DFT results

[r²SCAN] ScPt2Zn3 (No. 191), (0001) biaxial strain, ε = +0.5% (remark: without LO-TO splitting): top optical phonon = 285 cm-1
[PBEsol] Ti8Fe2ZnCd (I4/mmm), +1.5% uniaxial strain along [001], other dimensions held: density of states within about 0.4 eV of the Fermi level = 0.827 states/eV per atom, energy relative to the unstrained cell = 1.869 meV/atom, uniaxial stress, positive in tension = 2.428 GPa